When orthorhombic GaInK2H4 in Amm2 is calculated with rSCAN, the KGaH2–KInH2 mixing energy (Cmcm endmembers as reference) is 5.030 meV/atom.